According to r2SCAN+rVV10, β-Si3N4(0001) terminated with 6.0 OH and 6.0 NH per nm², at an adsorbed HF coverage of 1.3 per nm² (cell area 1.50 nm²) (remark: a rebuilt layer, which a real surface needn't reach; from a provisional projection; the starting surface has a lower form) has an initial-state average ICOHP of the back bonds to Si left unbroken, for surface N that gains 1 added H neighbors of -8.23 eV and a ⟨ICOHP⟩ of intact N–Si backbonds, after modification, surface N with 1 added H of -8.47 eV.